Relaxed structures from a DFT study of these cases:
- methoxo(methyl)bis(methylcyclopentadienyl)hafnium adsorbed on 4H-SiC(0001), with one H on each top Si atom
- the reaction Si-H* + Hf(MeCp)2Me(OMe) → Si-Hf(MeCp)2(OMe)* + CH4 (Hf(MeCp)2Me(OMe) = methoxo(methyl)bis(methylcyclopentadienyl)hafnium) on 4H-SiC(0001), with one H on each top Si atom
- the reaction Si-H* + Hf(MeCp)2Me(OMe) → Si-Me* + HfH(MeCp)2(OMe) (Hf(MeCp)2Me(OMe) = methoxo(methyl)bis(methylcyclopentadienyl)hafnium) on 4H-SiC(0001), with one H on each top Si atom
- the reaction Si-H* + Hf(MeCp)2Me(OMe) → Si-OMe* + HfH(MeCp)2Me (Hf(MeCp)2Me(OMe) = methoxo(methyl)bis(methylcyclopentadienyl)hafnium) on 4H-SiC(0001), with one H on each top Si atom

They can include metastable forms and reference structures, such as a clean host or a free molecule. Learned potentials proposed many of the starting structures, and made any amorphous part.

A slab (C62H44HfOSi48), relaxed in r2SCAN+rVV10 with the first 36 atoms held:
156
Lattice="10.6518 0 0 -5.3259 9.2248 0 0 0 32.5" pbc="T T F"
H 0 0 6
H 5.326 0 6
H 2.663 1.537 6
H 7.989 1.537 6
H 0 3.075 6
H 5.326 3.075 6
H -2.663 4.612 6
H 2.663 4.612 6
H 0 6.15 6
H 5.326 6.15 6
H -2.663 7.687 6
H 2.663 7.687 6
C 0 0 7.098
C 5.326 0 7.098
C 2.663 1.537 7.098
C 7.989 1.537 7.098
C 0 3.075 7.098
C 5.326 3.075 7.098
C -2.663 4.612 7.098
C 2.663 4.612 7.098
C 0 6.15 7.098
C 5.326 6.15 7.098
C -2.663 7.687 7.098
C 2.663 7.687 7.098
Si 3.551 0 7.729
Si 8.876 0 7.729
Si 0.888 1.537 7.729
Si 6.214 1.537 7.729
Si -1.775 3.075 7.729
Si 3.551 3.075 7.729
Si 0.888 4.612 7.729
Si 6.214 4.612 7.729
Si -1.775 6.15 7.729
Si 3.551 6.15 7.729
Si -4.438 7.687 7.729
Si 0.888 7.687 7.729
C 3.551 0 9.617
C 8.877 0 9.617
C 0.888 1.537 9.617
C 6.214 1.537 9.617
C -1.775 3.075 9.617
C 3.551 3.075 9.617
C 0.888 4.612 9.617
C 6.214 4.612 9.617
C -1.775 6.15 9.617
C 3.551 6.15 9.617
C -4.438 7.687 9.617
C 0.888 7.687 9.617
Si 0 0 10.246
Si 5.326 0 10.245
Si 2.663 1.537 10.246
Si 7.989 1.538 10.246
Si 0 3.075 10.246
Si 5.326 3.075 10.246
Si -2.663 4.612 10.246
Si 2.663 4.612 10.246
Si 0 6.15 10.246
Si 5.326 6.15 10.246
Si -2.663 7.687 10.246
Si 2.663 7.687 10.246
C 0 0 12.129
C 5.326 0 12.128
C 2.664 1.537 12.129
C 7.989 1.537 12.129
C 0.001 3.075 12.129
C 5.326 3.075 12.129
C -2.662 4.613 12.129
C 2.664 4.612 12.13
C 0 6.15 12.129
C 5.326 6.15 12.13
C -2.663 7.687 12.129
C 2.664 7.687 12.129
Si 1.776 0 12.764
Si -0.887 1.537 12.762
Si 4.44 1.538 12.763
Si 1.776 3.075 12.764
Si 7.101 3.076 12.764
Si -0.887 4.612 12.764
Si 4.439 4.612 12.766
Si 1.776 6.15 12.763
Si -3.55 6.15 12.764
Si -0.888 7.687 12.764
Si 4.439 7.687 12.765
Si 1.775 9.224 12.762
C 1.776 0 14.655
C -0.888 1.538 14.653
C 4.441 1.537 14.654
C 1.776 3.075 14.657
C 7.102 3.075 14.656
C -0.887 4.613 14.657
C 4.439 4.612 14.659
C -3.551 6.15 14.655
C 1.776 6.15 14.655
C -0.888 7.688 14.656
C 4.439 7.688 14.657
C 1.775 9.223 14.653
Si 0.001 0.002 15.273
Si 5.326 0 15.273
Si 2.666 1.536 15.27
Si 7.988 1.535 15.264
Si 0 3.074 15.27
Si 5.327 3.074 15.277
Si -2.663 4.614 15.276
Si 2.663 4.613 15.273
Si 0.001 6.151 15.27
Si 5.327 6.151 15.276
Si -2.663 7.686 15.275
Si 2.663 7.687 15.273
H -0.001 0.011 16.763
H 5.329 0.002 16.764
H 2.675 1.533 16.757
H 7.983 1.521 16.754
H -0.003 3.067 16.762
H 5.328 3.07 16.767
H -2.663 4.619 16.764
H 2.66 4.618 16.764
H 0.005 6.155 16.761
H 5.328 6.153 16.767
H -2.662 7.684 16.765
H 2.66 7.687 16.764
H 1.874 2.952 18.435
H 8.52 2.732 18.47
H 1.614 0.146 18.62
H -0.337 4.716 18.699
H 8.62 0.212 18.782
H 4.583 8.244 19.032
H 3.311 0.037 19.09
C 8.726 3.303 19.364
C 2.299 0.214 19.467
C 1.991 2.798 19.497
C -0.971 4.339 19.487
C 3.953 8.988 19.538
H 6.937 1.37 20.14
C 2.207 1.546 20.133
O 10.055 0.721 20.171
H -3.274 8.635 20.16
H 1.911 4.874 20.31
H 3.323 8.459 20.264
C 2.026 3.816 20.488
C 8.109 3.099 20.621
Hf -0.08 2.453 20.849
C -0.995 4.787 20.83
C 7.024 2.119 20.927
H 6.055 2.622 21.011
H -0.383 5.57 21.254
C 2.298 1.795 21.516
C -1.956 4.019 21.525
C 2.19 3.195 21.738
H 7.204 1.6 21.87
H 2.417 1.042 22.28
H -2.203 4.111 22.571
H 2.22 3.687 22.698
C -0.421 1.984 23.027
H 9.183 1.73 23.217
H 0.179 1.119 23.324
H -0.163 2.802 23.708

A slab (C62H44HfOSi48), relaxed in r2SCAN+rVV10 with the first 36 atoms held:
156
Lattice="10.6518 0 0 -5.3259 9.2248 0 0 0 32.5" pbc="T T F"
H 0 0 6
H 5.326 0 6
H 2.663 1.537 6
H 7.989 1.537 6
H 0 3.075 6
H 5.326 3.075 6
H -2.663 4.612 6
H 2.663 4.612 6
H 0 6.15 6
H 5.326 6.15 6
H -2.663 7.687 6
H 2.663 7.687 6
C 0 0 7.098
C 5.326 0 7.098
C 2.663 1.537 7.098
C 7.989 1.537 7.098
C 0 3.075 7.098
C 5.326 3.075 7.098
C -2.663 4.612 7.098
C 2.663 4.612 7.098
C 0 6.15 7.098
C 5.326 6.15 7.098
C -2.663 7.687 7.098
C 2.663 7.687 7.098
Si 3.551 0 7.729
Si 8.876 0 7.729
Si 0.888 1.537 7.729
Si 6.214 1.537 7.729
Si -1.775 3.075 7.729
Si 3.551 3.075 7.729
Si 0.888 4.612 7.729
Si 6.214 4.612 7.729
Si -1.775 6.15 7.729
Si 3.551 6.15 7.729
Si -4.438 7.687 7.729
Si 0.888 7.687 7.729
C 3.551 0 9.617
C 8.877 0 9.617
C 0.888 1.537 9.617
C 6.214 1.537 9.617
C -1.775 3.075 9.617
C 3.551 3.075 9.617
C 0.888 4.612 9.617
C 6.214 4.612 9.617
C -1.775 6.15 9.617
C 3.551 6.15 9.617
C -4.438 7.687 9.617
C 0.888 7.687 9.617
Si 0 0 10.246
Si 5.326 0 10.247
Si 2.664 1.537 10.246
Si 7.989 1.537 10.246
Si 0 3.075 10.246
Si 5.326 3.075 10.246
Si -2.663 4.612 10.245
Si 2.663 4.613 10.246
Si 0 6.15 10.246
Si 5.326 6.15 10.246
Si -2.663 7.687 10.246
Si 2.663 7.687 10.246
C 0 0 12.129
C 5.326 0 12.13
C 2.664 1.537 12.129
C 7.989 1.537 12.129
C 0 3.075 12.129
C 5.326 3.075 12.13
C -2.663 4.613 12.128
C 2.663 4.613 12.129
C 0 6.15 12.129
C 5.326 6.15 12.129
C -2.663 7.687 12.129
C 2.663 7.687 12.13
Si 1.776 0 12.763
Si 7.102 0 12.766
Si -0.888 1.537 12.763
Si 4.439 1.537 12.765
Si 1.775 3.075 12.762
Si 7.103 3.075 12.763
Si -0.888 4.613 12.763
Si 4.438 4.613 12.763
Si -3.55 6.15 12.764
Si 1.776 6.15 12.765
Si -0.887 7.687 12.764
Si 4.438 7.687 12.765
C 1.776 0 14.656
C 7.102 0 14.657
C -0.888 1.536 14.655
C 4.439 1.538 14.66
C 1.775 3.075 14.653
C 7.104 3.075 14.654
C -0.888 4.613 14.655
C 4.438 4.614 14.655
C -3.551 6.149 14.656
C 1.776 6.15 14.657
C -0.888 7.687 14.655
C 4.439 7.687 14.657
Si 0.001 0 15.272
Si 2.662 1.539 15.271
Si 7.989 1.537 15.276
Si -0.001 3.075 15.269
Si 5.329 3.078 15.266
Si -2.662 4.612 15.273
Si 2.662 4.611 15.272
Si 0 6.151 15.275
Si 5.326 6.15 15.273
Si -2.662 7.687 15.271
Si 2.663 7.687 15.276
Si 0.001 9.223 15.277
H 2.652 1.546 16.763
H 7.989 1.541 16.767
H -0.005 3.075 16.757
H 5.343 3.093 16.755
H 2.662 4.601 16.762
H 7.987 4.61 16.765
H -0.002 6.154 16.765
H 5.326 6.151 16.765
H -2.665 7.684 16.762
H 2.664 7.684 16.767
H -5.322 9.223 16.763
H 0.002 9.216 16.766
H 4.598 1.896 18.376
H 0.638 1.671 18.573
H 0.981 4.475 18.597
H 4.576 4.439 18.693
H -2.52 9.156 18.76
H 3.341 5.666 19.037
H -0.689 4.659 19.136
C 4.446 1.344 19.292
C 3.494 0.317 19.497
C 0.334 4.471 19.476
C 3.987 4.905 19.495
C 0.575 1.884 19.631
H 6.385 3.186 19.844
H 0.634 5.301 20.115
C 0.419 3.173 20.207
O 3.234 3.967 20.184
H 4.683 5.416 20.172
C 5.146 1.566 20.501
H -4.681 9.077 20.552
C 0.563 0.922 20.676
C 6.248 2.552 20.721
C -1.723 9.12 20.843
H 7.196 2.042 20.913
Hf 2.712 2.241 20.874
H -2.309 8.349 21.321
C 4.614 0.668 21.459
C 0.387 3 21.604
H 6.048 3.2 21.576
C 0.471 1.611 21.896
H 0.327 3.797 22.33
H 4.928 0.594 22.488
H 0.474 1.173 22.882
C 3.163 2.697 23.035
H 4.218 2.957 23.169
H 2.575 3.557 23.37
H 2.95 1.874 23.726

A slab (C62H44HfOSi48), relaxed in r2SCAN+rVV10 with the first 36 atoms held:
156
Lattice="10.6518 0 0 -5.3259 9.2248 0 0 0 32.5" pbc="T T F"
H 0 0 6
H 5.326 0 6
H 2.663 1.537 6
H 7.989 1.537 6
H 0 3.075 6
H 5.326 3.075 6
H -2.663 4.612 6
H 2.663 4.612 6
H 0 6.15 6
H 5.326 6.15 6
H -2.663 7.687 6
H 2.663 7.687 6
C 0 0 7.098
C 5.326 0 7.098
C 2.663 1.537 7.098
C 7.989 1.537 7.098
C 0 3.075 7.098
C 5.326 3.075 7.098
C -2.663 4.612 7.098
C 2.663 4.612 7.098
C 0 6.15 7.098
C 5.326 6.15 7.098
C -2.663 7.687 7.098
C 2.663 7.687 7.098
Si 3.551 0 7.729
Si 8.876 0 7.729
Si 0.888 1.537 7.729
Si 6.214 1.537 7.729
Si -1.775 3.075 7.729
Si 3.551 3.075 7.729
Si 0.888 4.612 7.729
Si 6.214 4.612 7.729
Si -1.775 6.15 7.729
Si 3.551 6.15 7.729
Si -4.438 7.687 7.729
Si 0.888 7.687 7.729
C 3.551 0 9.617
C 8.876 0 9.617
C 0.888 1.537 9.617
C 6.214 1.537 9.617
C -1.775 3.075 9.617
C 3.551 3.075 9.617
C 0.888 4.612 9.617
C 6.214 4.612 9.617
C -1.775 6.15 9.617
C 3.551 6.15 9.617
C -4.438 7.687 9.617
C 0.888 7.687 9.617
Si 0 0 10.246
Si 5.326 0 10.246
Si 2.664 1.538 10.246
Si 7.989 1.537 10.247
Si 0 3.075 10.246
Si 5.326 3.075 10.246
Si -2.662 4.612 10.246
Si 2.663 4.612 10.246
Si 0 6.149 10.246
Si 5.326 6.15 10.245
Si -2.663 7.687 10.245
Si 2.663 7.687 10.246
C 0 0 12.129
C 5.326 0 12.13
C 2.664 1.538 12.129
C 7.989 1.538 12.13
C 0 3.075 12.13
C 5.326 3.075 12.13
C -2.662 4.612 12.129
C 2.663 4.613 12.129
C 0 6.149 12.13
C 5.326 6.15 12.128
C -2.662 7.687 12.128
C 2.662 7.688 12.129
Si 1.776 0 12.763
Si 7.101 0 12.765
Si -0.887 1.537 12.765
Si 4.439 1.538 12.766
Si 1.775 3.075 12.764
Si 7.101 3.075 12.765
Si -0.887 4.612 12.765
Si 4.438 4.612 12.764
Si -3.551 6.149 12.76
Si 1.775 6.15 12.765
Si -0.887 7.687 12.764
Si 4.438 7.687 12.762
C 7.101 6.149 14.65
C 1.777 0 14.654
C 7.1 0.001 14.657
C -0.887 1.537 14.658
C 4.439 1.538 14.658
C 1.775 3.075 14.655
C 7.102 3.075 14.659
C -0.888 4.612 14.659
C 4.438 4.612 14.656
C 1.775 6.15 14.657
C -0.887 7.687 14.655
C 4.438 7.687 14.653
Si 5.325 0 15.278
Si 2.663 1.539 15.272
Si 7.989 1.537 15.276
Si 0.001 3.074 15.274
Si 5.326 3.076 15.277
Si -2.664 4.614 15.271
Si 2.663 4.612 15.273
Si 0 6.151 15.275
Si 5.327 6.151 15.267
Si -2.663 7.685 15.265
Si 2.663 7.689 15.272
Si -5.324 9.222 15.27
H 2.661 1.547 16.762
H 7.991 1.538 16.767
H 0.004 3.072 16.766
H 5.325 3.08 16.768
H -2.667 4.621 16.764
H 2.662 4.608 16.763
H -0.001 6.152 16.767
H 5.332 6.159 16.757
H -2.668 7.673 16.752
H 2.662 7.692 16.762
H -0.003 9.222 16.769
H 5.331 9.212 16.76
H -3.374 9.173 18.424
H 3.723 6.542 18.588
H 6.208 5.321 18.798
H -0.428 1.005 18.917
H -2.166 6.811 18.886
H 3.467 9.183 18.853
H 2.879 5.171 19.306
C -2.906 8.865 19.348
C 9.528 0.415 19.529
C 3.451 6.075 19.536
C -2.284 7.617 19.595
H 1.452 2.153 19.801
C 5.944 5.406 19.843
H 2.795 6.763 20.071
H 8.992 1.103 20.194
C 4.661 5.746 20.344
O 4.864 8.671 20.268
C 2.471 0.416 20.53
C 1.954 1.807 20.705
H 2.773 2.5 20.92
H 7.827 4.814 20.885
C 6.794 5.12 20.946
C -1.843 7.617 20.94
Hf -4.349 7.605 20.984
H -1.326 6.814 21.443
H 1.243 1.877 21.532
C -2.202 8.858 21.513
C 4.748 5.738 21.75
C 6.062 5.346 22.124
H 3.951 6.007 22.427
H -2.011 9.164 22.53
H 6.429 5.252 23.134
C -4.592 8.266 23.125
H 0.836 0.128 23.212
H 5.062 8.005 23.49
H -3.87 7.824 23.82

A slab (C62H44HfOSi48), relaxed in r2SCAN+rVV10 with the first 36 atoms held:
156
Lattice="10.6518 0 0 -5.3259 9.2248 0 0 0 32.5" pbc="T T F"
H 0 0 6
H 5.326 0 6
H 2.663 1.537 6
H 7.989 1.537 6
H 0 3.075 6
H 5.326 3.075 6
H -2.663 4.612 6
H 2.663 4.612 6
H 0 6.15 6
H 5.326 6.15 6
H -2.663 7.687 6
H 2.663 7.687 6
C 0 0 7.098
C 5.326 0 7.098
C 2.663 1.537 7.098
C 7.989 1.537 7.098
C 0 3.075 7.098
C 5.326 3.075 7.098
C -2.663 4.612 7.098
C 2.663 4.612 7.098
C 0 6.15 7.098
C 5.326 6.15 7.098
C -2.663 7.687 7.098
C 2.663 7.687 7.098
Si 3.551 0 7.729
Si 8.876 0 7.729
Si 0.888 1.537 7.729
Si 6.214 1.537 7.729
Si -1.775 3.075 7.729
Si 3.551 3.075 7.729
Si 0.888 4.612 7.729
Si 6.214 4.612 7.729
Si -1.775 6.15 7.729
Si 3.551 6.15 7.729
Si -4.438 7.687 7.729
Si 0.888 7.687 7.729
C 3.551 0 9.617
C 8.877 0 9.617
C 0.888 1.537 9.617
C 6.214 1.537 9.617
C -1.775 3.075 9.617
C 3.551 3.075 9.617
C 0.888 4.612 9.617
C 6.214 4.612 9.617
C -1.775 6.15 9.617
C 3.551 6.15 9.617
C -4.438 7.687 9.617
C 0.888 7.687 9.617
Si 0 0 10.246
Si 5.326 0 10.246
Si 2.664 1.537 10.246
Si 7.989 1.537 10.246
Si 0 3.075 10.246
Si 5.326 3.075 10.246
Si -2.663 4.612 10.246
Si 2.663 4.612 10.246
Si 0 6.15 10.246
Si 5.326 6.15 10.246
Si -2.663 7.687 10.246
Si 2.663 7.687 10.246
C 0 0 12.129
C 5.326 0 12.13
C 2.664 1.537 12.129
C 7.989 1.537 12.129
C 0 3.075 12.129
C 5.326 3.075 12.13
C -2.663 4.613 12.129
C 2.663 4.613 12.129
C 0.001 6.15 12.129
C 5.326 6.15 12.129
C -2.663 7.687 12.129
C 2.663 7.687 12.13
Si 1.776 0 12.763
Si 7.102 0 12.765
Si -0.888 1.537 12.763
Si 4.439 1.537 12.765
Si 1.775 3.075 12.762
Si 7.103 3.075 12.763
Si -0.887 4.613 12.763
Si 4.438 4.613 12.763
Si -3.55 6.15 12.764
Si 1.775 6.15 12.765
Si -0.887 7.687 12.764
Si 4.438 7.687 12.764
C 1.776 0 14.656
C 7.102 0 14.657
C 4.439 1.538 14.659
C 9.764 1.536 14.655
C 1.775 3.074 14.653
C 7.104 3.075 14.654
C -0.888 4.613 14.655
C 4.438 4.614 14.655
C -3.551 6.15 14.657
C 1.775 6.149 14.658
C -0.888 7.687 14.655
C 4.438 7.687 14.657
Si 0 -0.001 15.271
Si 2.663 1.539 15.271
Si 7.989 1.537 15.276
Si -0.001 3.075 15.268
Si 5.329 3.078 15.266
Si -2.662 4.612 15.273
Si 2.662 4.611 15.273
Si 0 6.151 15.275
Si 5.326 6.15 15.274
Si -2.662 7.687 15.271
Si 2.663 7.687 15.276
Si 0.001 9.223 15.276
H 2.658 1.544 16.763
H 7.991 1.541 16.767
H -0.006 3.074 16.756
H 5.341 3.093 16.755
H 2.662 4.6 16.763
H 7.988 4.61 16.765
H -0.004 6.156 16.766
H 5.327 6.151 16.765
H -2.663 7.685 16.763
H 2.665 7.686 16.767
H -5.324 9.221 16.762
H 0.002 9.216 16.765
H 4.675 1.864 18.401
H 0.703 1.623 18.499
H 0.982 4.458 18.611
H 4.597 4.46 18.706
H -2.409 9.097 18.778
H -0.728 4.528 19.039
H 3.327 5.661 19.011
C 4.51 1.33 19.325
C 0.28 4.394 19.444
C 3.573 0.29 19.527
C 3.963 4.903 19.487
C 0.608 1.815 19.558
H 6.361 3.259 19.913
O 3.194 3.942 20.123
H 0.487 5.226 20.117
C 0.396 3.087 20.153
H 4.618 5.414 20.204
H -4.596 8.996 20.443
C 5.175 1.591 20.546
C 0.606 0.833 20.585
Hf 2.708 2.219 20.846
C 6.265 2.589 20.768
H 7.228 2.088 20.904
C -1.672 9.124 20.886
H -2.258 8.355 21.366
C 4.633 0.705 21.509
C 0.341 2.887 21.546
H 6.088 3.197 21.657
C 0.466 1.497 21.815
H 0.229 3.667 22.284
H 4.921 0.658 22.548
H 0.462 1.04 22.793
C 3.102 2.743 23.001
H 4.148 3.032 23.148
H 2.487 3.597 23.302
H 2.894 1.934 23.708

A slab (C62H44HfOSi48), relaxed in r2SCAN+rVV10 with the first 36 atoms held:
156
Lattice="10.6518 0 0 -5.3259 9.2248 0 0 0 32.5" pbc="T T F"
H 0 0 6
H 5.326 0 6
H 2.663 1.537 6
H 7.989 1.537 6
H 0 3.075 6
H 5.326 3.075 6
H -2.663 4.612 6
H 2.663 4.612 6
H 0 6.15 6
H 5.326 6.15 6
H -2.663 7.687 6
H 2.663 7.687 6
C 0 0 7.098
C 5.326 0 7.098
C 2.663 1.537 7.098
C 7.989 1.537 7.098
C 0 3.075 7.098
C 5.326 3.075 7.098
C -2.663 4.612 7.098
C 2.663 4.612 7.098
C 0 6.15 7.098
C 5.326 6.15 7.098
C -2.663 7.687 7.098
C 2.663 7.687 7.098
Si 3.551 0 7.729
Si 8.876 0 7.729
Si 0.888 1.537 7.729
Si 6.214 1.537 7.729
Si -1.775 3.075 7.729
Si 3.551 3.075 7.729
Si 0.888 4.612 7.729
Si 6.214 4.612 7.729
Si -1.775 6.15 7.729
Si 3.551 6.15 7.729
Si -4.438 7.687 7.729
Si 0.888 7.687 7.729
C 3.551 0 9.617
C 8.877 0 9.617
C 0.888 1.537 9.617
C 6.214 1.537 9.617
C -1.775 3.075 9.617
C 3.551 3.075 9.617
C 0.888 4.612 9.617
C 6.214 4.612 9.617
C -1.775 6.149 9.617
C 3.551 6.15 9.617
C -4.438 7.687 9.617
C 0.888 7.687 9.617
Si 0 0 10.245
Si 5.326 0 10.246
Si 2.664 1.537 10.245
Si 7.989 1.538 10.246
Si 0 3.075 10.245
Si 5.326 3.075 10.246
Si -2.663 4.612 10.246
Si 2.664 4.613 10.246
Si 0.001 6.15 10.246
Si 5.327 6.15 10.247
Si -2.662 7.687 10.246
Si 2.664 7.687 10.246
C 0 0 12.128
C 5.327 0 12.13
C 2.664 1.537 12.127
C 7.989 1.538 12.129
C 0.001 3.075 12.128
C 5.327 3.075 12.13
C -2.663 4.612 12.13
C 2.664 4.613 12.129
C 5.327 6.15 12.131
C 0.001 6.15 12.13
C -2.662 7.686 12.129
C 2.664 7.687 12.13
Si 1.776 -0.001 12.761
Si 7.102 0 12.764
Si -0.888 1.538 12.762
Si 4.439 1.537 12.764
Si 1.777 3.075 12.759
Si 7.102 3.075 12.766
Si -0.887 4.613 12.764
Si 4.439 4.613 12.766
Si -3.55 6.149 12.766
Si 1.776 6.15 12.764
Si -0.887 7.687 12.765
Si 4.439 7.687 12.765
C 1.778 3.075 14.649
C 7.102 0 14.656
C -0.887 1.538 14.653
C 4.439 1.537 14.656
C 7.101 3.075 14.659
C -0.887 4.613 14.655
C 4.439 4.613 14.659
C -3.55 6.149 14.658
C 1.776 6.15 14.658
C -0.887 7.687 14.658
C 4.439 7.688 14.658
C -3.55 9.224 14.652
Si 0.002 0.003 15.27
Si 5.327 0 15.274
Si 2.662 1.537 15.266
Si 7.99 1.537 15.272
Si 0.004 3.076 15.263
Si 5.326 3.074 15.277
Si -2.661 4.612 15.279
Si 2.663 4.611 15.27
Si 0 6.149 15.275
Si 5.327 6.151 15.277
Si -2.663 7.687 15.273
Si 2.664 7.688 15.274
H 0.021 3.075 16.749
H 0.007 0.013 16.76
H 5.329 0.002 16.764
H 2.65 1.534 16.755
H 7.988 1.531 16.763
H 5.322 3.071 16.768
H -2.657 4.611 16.77
H 2.657 4.607 16.763
H 0.001 6.148 16.767
H 5.326 6.153 16.768
H -2.666 7.688 16.764
H 2.663 7.69 16.766
H -0.949 1.946 18.485
H 3.186 0.039 18.65
H 3.006 2.803 18.625
H 0.561 4.159 18.76
H -4.395 7.849 18.953
H 4.671 8.643 19.018
H 4.8 0.024 19.363
C -0.855 2.548 19.378
C -0.049 3.703 19.525
C 3.733 0.108 19.592
C 5.531 8.326 19.625
C 3.095 2.628 19.688
H 8.12 0.496 20.031
H -1.876 8.477 20.205
O 0.779 0.171 20.295
C 3.443 1.392 20.294
H 5.183 7.57 20.338
C 9.159 2.277 20.611
H 2.707 4.644 20.559
C 2.954 3.604 20.71
C 8.196 1.169 20.887
Hf 1.032 1.968 20.946
C -0.19 4.155 20.86
H 7.196 1.566 21.087
H 0.29 5.018 21.296
C -1.07 3.272 21.525
C 3.444 1.6 21.687
H 8.492 0.576 21.755
C 3.147 2.966 21.946
H 3.625 0.84 22.433
H -1.373 3.341 22.558
H 3.074 3.422 22.921
C 0.659 1.498 23.119
H -0.347 1.091 23.268
H 1.368 0.739 23.464
H 0.756 2.357 23.79

A slab (C62H44HfOSi48), relaxed in r2SCAN+rVV10 with the first 36 atoms held:
156
Lattice="10.6518 0 0 -5.3259 9.2248 0 0 0 32.5" pbc="T T F"
H 0 0 6
H 5.326 0 6
H 2.663 1.537 6
H 7.989 1.537 6
H 0 3.075 6
H 5.326 3.075 6
H -2.663 4.612 6
H 2.663 4.612 6
H 0 6.15 6
H 5.326 6.15 6
H -2.663 7.687 6
H 2.663 7.687 6
C 0 0 7.098
C 5.326 0 7.098
C 2.663 1.537 7.098
C 7.989 1.537 7.098
C 0 3.075 7.098
C 5.326 3.075 7.098
C -2.663 4.612 7.098
C 2.663 4.612 7.098
C 0 6.15 7.098
C 5.326 6.15 7.098
C -2.663 7.687 7.098
C 2.663 7.687 7.098
Si 3.551 0 7.729
Si 8.876 0 7.729
Si 0.888 1.537 7.729
Si 6.214 1.537 7.729
Si -1.775 3.075 7.729
Si 3.551 3.075 7.729
Si 0.888 4.612 7.729
Si 6.214 4.612 7.729
Si -1.775 6.15 7.729
Si 3.551 6.15 7.729
Si -4.438 7.687 7.729
Si 0.888 7.687 7.729
C 3.551 0 9.617
C 8.877 0 9.617
C 0.888 1.537 9.617
C 6.214 1.537 9.617
C -1.775 3.075 9.617
C 3.551 3.075 9.617
C 0.888 4.612 9.617
C 6.214 4.612 9.617
C -1.775 6.15 9.617
C 3.551 6.15 9.617
C -4.438 7.687 9.617
C 0.888 7.687 9.617
Si 0 0 10.246
Si 5.326 0 10.246
Si 2.663 1.537 10.246
Si 7.989 1.537 10.247
Si 0 3.074 10.246
Si 5.326 3.074 10.246
Si -2.663 4.612 10.246
Si 2.663 4.612 10.246
Si 0 6.15 10.245
Si 5.326 6.15 10.246
Si -2.663 7.687 10.246
Si 2.663 7.687 10.246
C 0 0 12.13
C 5.326 -0.001 12.129
C 2.663 1.537 12.129
C 7.989 1.537 12.13
C 0 3.074 12.129
C 5.326 3.074 12.129
C -2.663 4.612 12.13
C 2.662 4.612 12.129
C 0 6.15 12.128
C 5.326 6.15 12.129
C -2.663 7.687 12.129
C 2.663 7.687 12.129
Si 1.775 0 12.764
Si 7.101 0 12.764
Si -0.888 1.537 12.766
Si 4.438 1.537 12.763
Si 1.775 3.074 12.763
Si 7.101 3.074 12.765
Si -0.887 4.612 12.763
Si 4.438 4.612 12.762
Si -3.551 6.15 12.763
Si 1.775 6.15 12.763
Si -0.888 7.687 12.764
Si 4.438 7.687 12.765
C 1.775 -0.001 14.657
C 7.101 -0.001 14.655
C -0.887 1.537 14.658
C 4.438 1.537 14.656
C 1.774 3.074 14.655
C 7.101 3.075 14.66
C -0.886 4.612 14.654
C 4.437 4.612 14.652
C -3.551 6.15 14.655
C 1.775 6.151 14.655
C -0.888 7.686 14.656
C 4.438 7.687 14.658
Si 0 -0.001 15.276
Si 2.663 1.537 15.271
Si 7.989 1.535 15.278
Si 0 3.074 15.276
Si 5.324 3.076 15.271
Si -2.66 4.614 15.266
Si 2.661 4.612 15.268
Si 0 6.149 15.273
Si 5.325 6.148 15.272
Si -2.663 7.687 15.273
Si 2.662 7.688 15.275
Si 0 9.223 15.271
H 2.665 1.535 16.763
H 7.99 1.528 16.766
H -0.001 3.078 16.767
H 5.313 3.083 16.763
H -2.647 4.629 16.756
H 2.657 4.614 16.756
H 0 6.147 16.765
H 5.324 6.138 16.763
H -2.663 7.686 16.765
H 2.66 7.69 16.765
H -5.324 9.222 16.767
H -0.003 9.219 16.762
H 7.226 3.411 18.379
H 3.278 3.211 18.539
H 3.621 6.023 18.62
H 5.431 1.448 18.749
H -3.434 5.954 18.722
H 1.935 6.174 19.118
H 5.989 7.187 19.065
C 7.069 2.857 19.293
C 6.114 1.833 19.491
C 2.952 5.995 19.481
C 6.624 6.417 19.523
C 3.202 3.407 19.599
H -1.653 4.704 19.866
H 3.223 6.821 20.14
C 3.037 4.687 20.193
O 5.857 5.479 20.195
H -3.335 6.917 20.211
H 3.263 1.362 20.489
C 7.765 3.074 20.506
C 3.178 2.428 20.629
C -1.778 4.051 20.73
C 6.214 1.408 20.838
H -0.828 3.534 20.893
Hf 5.324 3.75 20.871
H 5.621 0.641 21.313
C 7.224 2.177 21.46
C 2.987 4.492 21.587
H -1.961 4.679 21.605
C 3.068 3.099 21.859
H 2.911 5.277 22.325
H 7.532 2.1 22.491
H 3.059 2.645 22.838
C 5.752 4.186 23.04
H 6.805 4.453 23.185
H 5.154 5.036 23.382
H 5.541 3.351 23.717
